Simulation summary

At the r²SCAN+rVV10 level, the ligand transfer F* + AlCl(CH3)2 → CH3* + AlFCl(CH3), which hands CH3 to a top Al atom (originally bonded to 2 O and 2 F) on (0001) surface of fluorinated α-Al₂O₃, 10.2 F atoms/nm² (surface unit cell of 1.37 nm²) (remark: the starting site has a lower form) shows a bond distance of the new C–Al bond in the final state of 1.91 Å.